Simulation summary

- Ir3Pd3Pt4H2 (iridium palladium platinum hydride) (Pmm2, orthorhombic), wavelength: 633, thickness: 10: PBEsol, from the optical spectrum ω_p,intra 5.58 eV
- AlB2-type UB2: DFT (r2SCAN) ΔH_f -0.6 eV atom⁻¹; vs lab value: formation enthalpy -164.5 kJ/mol (298 K)
- RbCl3 (R-3m): r2SCAN+rVV10 atomic volume 28 Å³/atom
- ThCrGeO7 (R3m, rhombohedral): DFT (r2SCAN) magnetic moment per atom 0.0 μB per atom
- alpha-Cr2O3: r2SCAN+U volumetric mass density 5.20 g/cm^3, formation energy ΔE_cp relative to the most competing phases -171 meV per atom; vs lab value: density 5.21 g/cm³ (specific gravity)
- Ca3Co2O6 (calcium cobalt oxide) (C2/m, monoclinic): DFT (r2SCAN) atomic volume 12 Å³/atom
- CaMg2Au intermetallic (Cmcm, orthorhombic): DFT (r2SCAN) width of the hyperbolic energy window 0.00 eV, CIELAB chroma 7, lightness L* 84, CIELAB a* 6, b* -4, lowest plasma energy ħω_p over all polarisations 3.82 eV
- PaO2(IO3) (Pna21): DFT (r2SCAN) electronic dielectric constant 3.95, minimum optical phonon frequency at q = 0 33 1/cm, frequency of the highest optical mode at the Γ point (LO–TO splitting included) 873 1/cm, mean infrared-active phonon frequency 164 1/cm, ionic dielectric constant ε_ion 8.8